Computed values

Ti$_{25}$Pd$_{27}$Sn$_{26}$ (No. 146) was studied in r2SCAN, where its B$_0$ equals 128 GPa. Within r2SCAN, NH$_4$AgAl$_2$(NH$_3$)F$_8$ (No. 1) is found to have a B$_0$ of 43 GPa. Within r2SCAN, PaPdGa$_4$Sn (No. 25) is found to have a B$_0$ of 103 GPa. Within r²SCAN+rVV10, KYS$_2$ (No. 166) is found to have a B$_0$ of 49 GPa.